Simulation summary

| compound | case | theory | remark | result |
|---|---|---|---|---|
| the reaction Ru(PhEt)(chd)* + O* → Ru(cyclo[C(CHCH3)CHCHCHCHCH])(chd)* + OH* on Ru(0001) precovered with 7.5 O per nm² | 1.59 nm² cell, PhEt: ethylbenzene, chd: 1,3-cyclohexadiene | harmonic transition-state theory on r²SCAN+rVV10//rev-vdW-DF2 | the same calculation in rev-vdW-DF2 missed its lab check on clean surfaces' barriers; may be too fast, as any rise to the separated fragments isn't counted | log10 of the forward rate constant in s⁻¹ (200 °C, per site at unit coverages) -4.8; log10 of the forward rate constant in s⁻¹ (300 °C, per site at unit coverages) -1.5; log10 of the forward rate constant in s⁻¹ (400 °C, per site at unit coverages) 0.8 |
| the reaction CH3C(O)CC(CH3)O* + O* → CH3C(O)CC(CH2)O* + OH* on Mo(110) | - | harmonic transition-state theory on r²SCAN+rVV10//rev-vdW-DF2 | the same calculation in rev-vdW-DF2 missed its lab check on barriers | log10 of the forward rate constant in s⁻¹ (200 °C, per site at unit coverages) -0.6; log10 of the forward rate constant in s⁻¹ (300 °C, per site at unit coverages) 1.6; log10 of the forward rate constant in s⁻¹ (400 °C, per site at unit coverages) 3.1; log10 of the backward rate constant in s⁻¹ (300 °C, per site at unit coverages) 9.5 |